First-principles data

[r²SCAN] triclinic AgC2MgO6 (P-1), at 600 K: lattice thermal conductivity (k_L) = 3.2 W/m·K, κ_L (isotopically pure) = 3.2 W/m·K, κ_L at 100 nm grain size = 2.7 W/m·K, phononic thermal diffusivity = 0.96 mm²/s, isochoric heat capacity per unit volume = 3.31 MJ/(m³ K), heat-capacity-weighted relative anharmonic linewidth (% of phonon frequency) = 3.9
[r²SCAN+U] monoclinic CoO12Ru2Sr6 (C2/m), at 300 K: lattice thermal conductivity (k_L) = 3.1 W/m·K, κ_L (isotopically pure) = 3.1 W/m·K, κ_L at 100 nm grain size = 2.4 W/m·K, phononic thermal diffusivity = 1.2 mm²/s, isochoric heat capacity per unit volume = 2.49 MJ/(m³ K), heat-capacity-weighted relative anharmonic linewidth (% of phonon frequency) = 3.1
[r²SCAN] monoclinic Cs2IrO12Te3 (C2/m), at 300 K: lattice thermal conductivity (k_L) = 3.7 W/m·K, κ_L (isotopically pure) = 3.7 W/m·K, κ_L at 100 nm grain size = 2.4 W/m·K, phononic thermal diffusivity = 1.7 mm²/s, isochoric heat capacity per unit volume = 2.16 MJ/(m³ K), heat-capacity-weighted relative anharmonic linewidth (% of phonon frequency) = 2.2
[r²SCAN] orthorhombic CaLiO4V (Cmcm), at 300 K: κ_lat (a axis) = 6.0 W/m·K, lattice contribution to the b-axis thermal conductivity = 4.4 W/m·K, phonon thermal conductivity parallel to c = 5.7 W/m·K
[r²SCAN+U] orthorhombic lanthanum orthochromite (LaCrO3) (Pnma), at 300 K: lattice thermal conductivity (k_L) = 6.1 W/m·K, κ_L (isotopically pure) = 6.2 W/m·K, κ_L at 100 nm grain size = 3.9 W/m·K, phononic thermal diffusivity = 2.2 mm²/s, isochoric heat capacity per unit volume = 2.76 MJ/(m³ K), heat-capacity-weighted relative anharmonic linewidth (% of phonon frequency) = 1.9; vs measured: thermal conductivity = 0.04 W/(cm K), or 4 W/(m K) (perovskite)
[r²SCAN] BaZn(SO4)2 (P-3), at 300 K: lattice thermal conductivity (k_L) = 1.7 W/m·K, κ_L (isotopically pure) = 1.7 W/m·K, κ_L at 100 nm grain size = 1.5 W/m·K, phononic thermal diffusivity = 0.83 mm²/s, isochoric heat capacity per unit volume = 2.08 MJ/(m³ K), heat-capacity-weighted relative anharmonic linewidth (% of phonon frequency) = 3.8
[r²SCAN] Zr2Ni2AlSb (I-42d), at 300 K: lattice thermal conductivity (k_L) = 12 W/m·K, κ_L (isotopically pure) = 12 W/m·K, κ_L at 100 nm grain size = 7.0 W/m·K, phononic thermal diffusivity = 5.7 mm²/s, isochoric heat capacity per unit volume = 2.10 MJ/(m³ K), heat-capacity-weighted relative anharmonic linewidth (% of phonon frequency) = 0.56
[r²SCAN+U] monoclinic Ag2CuMnO4 (P2/m), at 300 K: lattice thermal conductivity (k_L) = 13 W/m·K, κ_L (isotopically pure) = 14 W/m·K, κ_L at 100 nm grain size = 9.4 W/m·K, phononic thermal diffusivity = 4.9 mm²/s, isochoric heat capacity per unit volume = 2.75 MJ/(m³ K), heat-capacity-weighted relative anharmonic linewidth (% of phonon frequency) = 1.6